First-principles data

TaPd<sub>9</sub>Sb<sub>2</sub> (space group P4/mmm, #123) was studied in r2SCAN, where its imaginary part of the interband dielectric function at 3 eV equals 16 and its imaginary part of the interband dielectric function at 5 eV equals 7.5.

CaMg<sub>2</sub>Au<sub>2</sub>Al<sub>2</sub> (space group R-3m, #166) was studied in r2SCAN, where its imaginary part of the interband dielectric function at 3 eV equals 11 and its imaginary part of the interband dielectric function at 5 eV equals 5.8.

Y2Cu3Zn (space group Cm) was studied in r2SCAN, where its imaginary part of the interband dielectric function at 3 eV equals 8.8 and its imaginary part of the interband dielectric function at 5 eV equals 5.2.

Within r2SCAN, ZrV<sub>6</sub>Ge<sub>6</sub> (space group P6/mmm, #191) is found to have an imaginary part of the interband dielectric function at 0.5 eV of 54, an imaginary part of the interband dielectric function at 0.75 eV of 54, an imaginary part of the interband dielectric function at 1 eV of 38, an imaginary part of the interband dielectric function at 1.25 eV of 33, an imaginary part of the interband dielectric function at 1.5 eV of 28 and an imaginary part of the interband dielectric function at 2 eV of 19.

Within r2SCAN, SrAgSn<sub>3</sub> (space group Cmcm, #63) is found to have an imaginary part of the interband dielectric function at 0.5 eV of 37, an imaginary part of the interband dielectric function at 0.75 eV of 23, an imaginary part of the interband dielectric function at 1 eV of 18, an imaginary part of the interband dielectric function at 1.25 eV of 13, an imaginary part of the interband dielectric function at 1.5 eV of 14 and an imaginary part of the interband dielectric function at 2 eV of 19.

BaLaMn<sub>2</sub>Se<sub>5</sub> (space group P4/mmm, #123) was studied in r²SCAN+rVV10, where its imaginary part of the interband dielectric function at 3 eV equals 8.0 and its imaginary part of the interband dielectric function at 5 eV equals 7.6.

Mg<sub>3</sub>Ag<sub>2</sub>Zn<sub>2</sub>P<sub>4</sub> (space group P-3m1, #164) was studied in r2SCAN, where its imaginary part of the interband dielectric function at 0.5 eV equals 5.5, its imaginary part of the interband dielectric function at 0.75 eV equals 0.93, its imaginary part of the interband dielectric function at 1 eV equals 1.3, its imaginary part of the interband dielectric function at 1.25 eV equals 2.5, its imaginary part of the interband dielectric function at 1.5 eV equals 3.3 and its imaginary part of the interband dielectric function at 2 eV equals 6.6.

Ca<sub>2</sub>Cu<sub>2</sub>Sn (space group C2/c, #15) was studied in r2SCAN, where its imaginary part of the interband dielectric function at 0.5 eV equals 48, its imaginary part of the interband dielectric function at 0.75 eV equals 54, its imaginary part of the interband dielectric function at 1 eV equals 47, its imaginary part of the interband dielectric function at 1.25 eV equals 32, its imaginary part of the interband dielectric function at 1.5 eV equals 25 and its imaginary part of the interband dielectric function at 2 eV equals 18.